With r²SCAN, we obtain for Ag2PdO2 [Immm] a B/G ratio of 5.20, a longitudinal sound velocity of 3.92 km s⁻¹, a transverse speed of sound of 1.53 km s⁻¹, a mean sound speed of 1.74 km s⁻¹, a Θ_D of 217 K and a minimal lattice thermal conductivity (k_min) of 0.68 W m-1 K-1.
Calculations on Na2CaUSe4 [P2/m] with r²SCAN+rVV10 yield a splitting between the top valence band and the next same-spin band of 0.36 eV.
With r²SCAN, we obtain for Bi2Ge3O9 [P6_3/m] an electron effective mass in the ab plane of 1.2 m0 and an electron m* (∥ c) of 0.46 m0.
Calculations on CsGaF4 [P4/mmm] with r²SCAN yield a 5p orbital population per Cs atom (occupied states) of 5.9, a Cs 5p-band center vs. VBM (occupied states) of -4.22 eV, a 4s orbital population per Ga atom (occupied states) of 0.4, a Ga 4s-band center vs. VBM (occupied states) of -5.10 eV, a 4p orbital population per Ga atom (occupied states) of 0.6 and a Ga 4p-band center vs. VBM (occupied states) of -3.09 eV.